- ScB$_2$/6H-SiC(000$\bar{1}$) contact: r²SCAN with HSE06 band edges (remark: this method failed its lab check) n-SBH 0.77 eV, p-SBH 2.14 eV
- LaCo$_5$/AlGaN$_2$(0001) contact: r²SCAN with HSE06 band edges (remark: this method failed its lab check) n-SBH 1.57 eV, p-SBH 2.61 eV
- Fm-3m TaC(100) on Fm-3m Ar(111): r²SCAN+rVV10 with HSE06 band edges (remark: this method failed a lab check: a barrier's change between two metals on one substrate) n-SBH 2.68 eV, p-SBH 7.73 eV
- NiSi$_2$(111) (Fm$\bar{3}$m) on MoS$_2$(0001) (R3m): r²SCAN+rVV10 with HSE06 band edges (remark: this method failed a lab check: a barrier's change between two metals on one substrate) n-SBH 0.42 eV, p-SBH 0.99 eV
- VZn$_3$/ZnO(10$\bar{1}$0) contact: r²SCAN with HSE06 band edges (remark: this method failed its lab check) n-SBH 0.00 eV, p-SBH 2.50 eV
- TaN(100) (Fm$\bar{3}$m) on B(01$\bar{1}$2) (R$\bar{3}$m): r²SCAN+rVV10 with HSE06 band edges (remark: this method failed a lab check: a barrier's change between two metals on one substrate) n-SBH 1.55 eV, p-SBH 0.50 eV
- P63/mmc MnAs(10-10) on P-4m2 Ga2AsP(100) [zincblende (110)]: r²SCAN+rVV10 with HSE06 band edges (remark: this method failed a lab check: a barrier's change between two metals on one substrate) n-SBH 1.21 eV, p-SBH 0.55 eV
- NiAs/H-terminated diamond(001) contact: r²SCAN with HSE06 band edges (remark: this method failed its lab check) n-SBH 4.89 eV, p-SBH 0.41 eV
- YGa$_2$/3C-SiC(001) contact: r²SCAN with HSE06 band edges (remark: this method failed its lab check) n-SBH 0.54 eV, p-SBH 1.68 eV
- Ni$_2$In$_3$(10$\bar{1}$0) (P$\bar{3}$m1) on ZnSe(110) (F$\bar{4}$3m): r²SCAN+rVV10 with HSE06 band edges (remark: this method failed a lab check: a barrier's change between two metals on one substrate) n-SBH 0.99 eV, p-SBH 1.36 eV
- Mo3Si on Si(001), with segregated H: r²SCAN with HSE06 band edges (remark: this method failed its lab check) n-SBH 0.58 eV, p-SBH 0.53 eV
- RhGe/4H-SiC(0001) contact: r²SCAN with HSE06 band edges (remark: this method failed its lab check) n-SBH 1.65 eV, p-SBH 1.49 eV
- WSi$_2$/F-terminated diamond(001) contact: r²SCAN with HSE06 band edges (remark: this method failed its lab check) n-SBH 1.63 eV, p-SBH 3.67 eV
- NiSi(001) contact to Si(001) with gallium substituted for silicon at the interface, areal density 1.12 × 10¹⁴ cm⁻²: hybrid DFT (HSE06) (remark: an idealized interface; the same calculation in r2SCAN failed its lab check) electron barrier height 0.83 eV, hole Schottky barrier height 0.32 eV
- Y$_3$Ge$_4$(001) (Cmcm) on MgO$_2$H$_2$(0001) (P$\bar{3}$m1): r²SCAN+rVV10 with HSE06 band edges (remark: this method failed a lab check: a barrier's change between two metals on one substrate) n-SBH 1.34 eV, p-SBH 5.20 eV
- Pt(100) (Fm$\bar{3}$m) on RuP$_2$(101) (Pnnm): r²SCAN+rVV10 with HSE06 band edges (remark: this method failed a lab check: a barrier's change between two metals on one substrate) n-SBH 0.63 eV, p-SBH 0.41 eV
- TaNi$_2$/GaN(10$\bar{1}$0) contact: r²SCAN with HSE06 band edges (remark: this method failed its lab check) n-SBH 0.60 eV, p-SBH 2.55 eV
- amorphous Zr0.8Sc0.2O1.9 on GaN: r²SCAN with hybrid band edges (remark: a learned potential made the glass; this method failed a lab check: barrier for electrons) electron tunneling barrier 1.531 eV
- Gd$_5$Si$_3$/4H-SiC(0001) contact: r²SCAN with HSE06 band edges (remark: this method failed its lab check; 4f levels left out) n-SBH 1.04 eV, p-SBH 2.09 eV
- Zn(0001) on a baddeleyite-structured ZrO$_2$(001) substrate: r²SCAN+rVV10 with HSE06 band edges n-SBH 0.76 eV
- Pbcn V2C(110) on R-3 SbI3(10-11): r²SCAN+rVV10 with HSE06 band edges (remark: this method failed a lab check: a barrier's change between two metals on one substrate) n-SBH 0.28 eV, p-SBH 1.91 eV
- Cu$_3$Al(001) (Pmmn) on BaTiO$_3$(100) (P4mm): r²SCAN+rVV10 with HSE06 band edges (remark: this method failed a lab check: a barrier's change between two metals on one substrate) n-SBH 0.15 eV, p-SBH 3.13 eV
- Im-3m Nb(110) on P-421m BaTe3(100): r²SCAN+rVV10 with HSE06 band edges (remark: this method failed a lab check: a barrier's change between two metals on one substrate) n-SBH 1.06 eV, p-SBH 0.32 eV
- RuAl(110) on an Y$_2$SiO$_5$(001) substrate: r²SCAN+rVV10 with HSE06 band edges n-SBH 3.22 eV